DFT results

Ca4N2ClI (space group #187), uniaxially strained by -3% along [11-20] | PET-OMat-S (machine-learned potential) (remark: without LO-TO splitting) | highest-frequency Γ mode without LO–TO splitting 484 cm^-1
Al3NiCoRu (space group #99), ε_biax = +1% in the (110) plane | GGA-PBEsol | calculated Eg 0.00 eV